| crystal | space group | case | functional | remark | specific surface energy [J m-2] |
|---|---|---|---|---|---|
| Ti$_2$CrAg | P4/mmm | (110) slab, film thickness 6.4 Å | MS0 | doubtful: it includes the strain energy of another functional's geometry | 2.18 |
| V$_2$GeO$_6$ | C2/m | (100) slab, film thickness 6.9 Å | MACE-MPA-0 (machine-learned potential) | - | 0.55 |
| In2SeS | Pmn21 | (110) surface, 7.6 Å film | HSE06 | - | 0.45 |
| Pt$_2$Cu$_5$Ge | Pbam | (100) slab, film thickness 10.5 Å | HSE06 | doubtful: it includes the strain energy of another functional's geometry | 1.53 |